DFT results

According to r2SCAN on an unrelaxed geometry taken from a crystal, gaseous Co(C13H19N2)2 (C13H19N2 has SMILES CC(C)N=c1cccccc1[N-]C(C)C) (from the crystal structure (P-1, Z = 2, primitive cell)) has a relative energy of S = 1/2, referenced to S = 3/2 of 71 kJ mol⁻¹ and a relative energy of S = 5/2, referenced to S = 3/2 of 227 kJ mol⁻¹.